Computed values

compound	symmetry	method	elastic constant (C44) [GPa]	elastic constant (C55) [GPa]	elastic constant (C66) [GPa]	elastic constant (C15) [GPa]	elastic constant (C25) [GPa]	elastic constant (C35) [GPa]
Ca4Te2SeS	P2/m, monoclinic	r²SCAN+rVV10	40.1	40.2	32.3	-8.9	8.9	0.0